First-principles data

According to r2SCAN, the (001) surface of V2Au (C2/m) (11.8 Å film) has a workfunction of 4.59 eV. According to PBEsol, a selenium atom occupying a bismuth lattice site (site 2 of 2) in BaBiO3 (P-1) (1 in 6) has a density of states within about 0.4 eV of the Fermi energy of 0.106 states/eV per atom. According to BLYP, a gold atom occupying a silver lattice site in AgCu5Zn4 (P4/mmm) (1 in 4) (remark: doubtful) has a density of states within about 0.4 eV of the Fermi energy of 0.236 states/eV per atom. According to HSE06+D3(BJ), a phosphorus atom occupying a selenium lattice site (next to 3 Ti) in TiSn2S2Se4 (P-3m1) (1 in 16) (remark: doubtful) has a net spin magnetisation per cell of 0.000 μB and a maximum site-projected spin moment of 0.000 μB. According to r2SCAN, neutral antisite aluminum on the tungsten sublattice in Ti2WAl (Fm-3m) (32-atom cell) has a mean outward relaxation of the nearest neighbours around the defect of 0.024 Å and a maximum host-atom displacement of 0.044 Å. At the HSEsol level, a (110)-cut slab of Zr8Sn (about 14 Å thick ({100} on the underlying cubic axes)) shows a workfunction of 3.98 eV. At the PBEsol level, a (11-20) slab of PdCo2NiGe2 (P3m1) (8.0 Å film) shows an average nearest-neighbor distance ⟨dNN⟩ of 2.382 Å, a distance between the top and bottom atomic planes of the slab of 6.191 Å and a shortest interatomic distance of 2.281 Å. According to r2SCAN, a (100) slab of TaWO4 (Pmn21) (4.1 Å film) has a density of states within about 0.2 eV of the Fermi energy of 0.238 states/eV per atom. At the optB88-vdW level, a silver atom occupying an iridium lattice site in TiIr2Al (I4/mmm) (1 in 16) shows a density of states within about 0.4 eV of the Fermi energy of 0.373 states/eV per atom. At the PBEsol level, the (11-20) surface of In2Ga2N3As (R3m) (7.1 Å film) shows an E_vac − E_CBM of 4.61 eV. According to PBEsol, a neutral vacancy on the carbon sublattice (site 1 of 2) in TiTaC (R3m) (24-atom cell) has a density of states within about 0.4 eV of the Fermi energy of 0.657 states/eV per atom. At the r2SCAN level, a neutral vacancy on the nitrogen sublattice (next to 4 Mo and 2 Nb) in NbMoN2 (Pmma) (32-atom cell, from the pure elements) shows an E_f of 2.42 eV. At the SevenNet-l3i5+D3(BJ) (machine-learned potential) level, SbScO3 (R3m) shows a compression modulus of 84 GPa. According to TM, a (001)-cut slab of RhNbO4 (about 13 Å thick (on the ordered crystal's own axes), with Se for the outermost O) has an E_vac − E_CBM of 5.07 eV. At the HSE06+D3 level, HfTiSnSe2S4 (Cm) shows an atomic volume of 23.2 A^3/atom. According to PBEsol+DMFT, Ti2FeCoSb2 (P-4m2) has a maximum long-time d-shell magnetic moment in the paramagnetic phase of 0.932 μB and a largest equal-time local magnetic moment of any d shell of 1.853 μB.